With PBEsol, we obtain for a 2D slab of Ta4ReS10 a calculated band gap E_g of 0.0 eV.
Calculations on HgZn3S2Se2 (Cm) (+1.5% uniaxial strain along [100], other dimensions held) with HSE06@PBE yield a calculated band gap E_g of 1.3 eV.
Calculations on disilicon dinitride oxide (Cmc21) (-1% [100] uniaxial strain) with PBE0@PBE yield a calculated band gap E_g of 7.4 eV.
With PBEsol, we obtain for Mg3CuZn2O6 (Cm) a calculated band gap E_g of 0.0 eV.